amorphous Ta2O5 surface with an OH density of 4.7 nm⁻², reaction O-H* + MoO2Cl2 → O-MoO2Cl* + HCl at a full inhibitor layer of (dimethylamino)trimethylsilane (bound by SiMe3(NMe2) + H* → SiC3H9* + C2H7N; 3.9 per nm²), less one molecule per cell,, 1.27 nm² periodic slab, gas held at 10 Pa
functional: transition-state theory on r2SCAN+rVV10
remark: not checked against measurements; one patch of a glass that a learned potential made; the slab has a lower form; with estimated vibrations
Arrhenius activation energy E_a with the adsorbed state as initial state, T = 400 °C: 0.84 eV
log10(A / s⁻¹) for the reaction from the adsorbed state at 400 °C: 13.2
log10[k(400 °C)/s⁻¹] for the adsorbed precursor state reacting: 6.9
log10 k_r (reverse reaction, k_r in s⁻¹) at 400 °C: 9.6
log10 of the reactive sticking coefficient at 400 °C: -4.6

gas-phase reaction HN(CH3)2 + SiCl(OSiH3)3 → HCl + Si(OSiH3)3(N(CH3)2), second reactant: a molecular model of a chloride; surface modeled: silica
functional: PW6B95-D3(BJ)//ωB97X-D3(BJ)
remark: not checked against measurements
ΔH_rxn at 298 K: 27.2 kJ mol⁻¹